{"formula": "TiCp2Me2 adsorbed on α-cristobalite SiO2(101) with 4.9 single silanols per nm²", "case": "coverage 0.61 per nm², intact", "xc": "rev-vdW-DF2//r2SCAN+rVV10", "remark": "the same calculation in r2SCAN+rVV10 missed its lab check", "Ead (negative values indicate attraction to the surface) [eV]": -0.70}